First-principles data

We ran rev-vdW-DF2 on the band of the bend of OH bonded to Si (3 modes per cell) at the reacting site before the step O-HfCl3* + N2H4 → O-HfCl2(NHNH2)* + HCl (earlier: HfCl4 binds at O-H and loses Cl as HCl) on α-cristobalite SiO2(101) with 4.9 single silanols per nm² (1.6 nm² cell) (remark: not checked against measurements) and found that its infrared intensity (per cell, field normal to the surface) is 110 km/mol.

When the band of the bend of GeH bonded to Ge and two Si (2 modes per cell) at the reacting site after the step SiH2Cl2(g) → SiHCl2* + H* (at two bonded surface atoms (bare Ge and bare Ge)) on otherwise H-terminated Si(110) (1.3 nm² surface cell) is calculated with PBEsol (remark: not checked against measurements; the product may have lower forms; rough, from few k-points), the infrared intensity (per cell, summed over both in-plane directions) is 570 km/mol.